Task: estimate the r2SCAN+U result for orthorhombic SrV6O11 [Cmcm, no. 63].
Answer: ΔEf -2.6 eV/atom